Computed values

Task: estimate the r2SCAN+rVV10 result for K3I6Br (space group C2/m, monoclinic).
Answer: enthalpy of formation -1.03 eV atom⁻¹

In experiments on MnV2O6 (C2/m), the formation enthalpy is -477.9 kcal/mol (powder, 298.15 K, from the elements, solution calorimetry).
Q: What does r2SCAN give for MnV2O6 (space group I4/mmm, tetragonal)?
A: The enthalpy of formation is -2.40 eV atom⁻¹.

Task: estimate the PBE result for LaEuMg (space group Fmmm).
Answer: enthalpy of formation 0.02 eV atom⁻¹

Task: estimate the r2SCAN+U result for Be2CrF6 (space group I4/m, tetragonal).
Answer: enthalpy of formation -3.18 eV atom⁻¹

Task: estimate the r2SCAN result for MnCoPdAl (space group F-43m, cubic).
Answer: enthalpy of formation -0.54 eV atom⁻¹

Task: estimate the r2SCAN+U result for Fe9Ge3O16 (space group Pm).
Answer: enthalpy of formation -1.69 eV atom⁻¹

Q: What does PBE give for SbAsO3 (space group I41md, tetragonal)?
A: The enthalpy of formation is -1.23 eV atom⁻¹.

Task: estimate the r2SCAN+U result for K2CoMo3O11 (space group C2/c, monoclinic).
Answer: enthalpy of formation -1.89 eV atom⁻¹

Task: estimate the r2SCAN+U result for Pb2MnSiO6 (space group R3, rhombohedral).
Answer: enthalpy of formation -2.03 eV atom⁻¹

Task: estimate the r2SCAN+rVV10 result for LiFeSe2 (space group Pna21, orthorhombic).
Answer: enthalpy of formation -0.76 eV atom⁻¹

Task: estimate the r2SCAN+rVV10 result for SrThAs2 (space group R-3m, rhombohedral).
Answer: enthalpy of formation -1.61 eV atom⁻¹

Task: estimate the r2SCAN result for Na2B4O6(C2O4) (space group P1, triclinic).
Answer: enthalpy of formation -2.11 eV atom⁻¹

Task: estimate the r2SCAN+rVV10 result for EuCuSn (space group P63/mmc, hexagonal).
Answer: enthalpy of formation -0.51 eV atom⁻¹

Q: What does r2SCAN give for Zr2AgIn (space group P4/mmm, tetragonal)?
A: The enthalpy of formation is -0.22 eV atom⁻¹.

Task: estimate the r2SCAN+rVV10 result for Cs2BeSiO4 (space group Cm, monoclinic).
Answer: enthalpy of formation -2.63 eV atom⁻¹

Task: estimate the r2SCAN result for Hf2Fe (space group Fd-3m, cubic).
Answer: enthalpy of formation -0.05 eV atom⁻¹

Task: estimate the r2SCAN+rVV10 result for K2ZrAs2Se6 (space group P-3, trigonal).
Answer: enthalpy of formation -0.96 eV atom⁻¹

Q: What does r2SCAN give for CsRhO2 (space group C2/m, monoclinic)?
A: The enthalpy of formation is -1.12 eV atom⁻¹.

Q: What does PBEsol give for RuPSe (space group P21/c, monoclinic)?
A: The enthalpy of formation is -0.54 eV atom⁻¹.

Q: What does r2SCAN+rVV10 give for CuUBr4 (space group C2/m, monoclinic)?
A: The enthalpy of formation is -1.21 eV atom⁻¹.

Task: estimate the r2SCAN result for C15 LuFe2.
Answer: enthalpy of formation -0.06 eV atom⁻¹

Q: What does r2SCAN give for ZrAuCd (space group P-62m, hexagonal) (spin polarization neglected)?
A: The enthalpy of formation is -0.42 eV atom⁻¹.

Q: What does r2SCAN give for Li2MgV3O8 (space group P4332, cubic)?
A: The enthalpy of formation is -2.62 eV atom⁻¹.

Q: What does r2SCAN give for Rh2AlPb (space group P63/mmc, hexagonal)?
A: The enthalpy of formation is -0.41 eV atom⁻¹.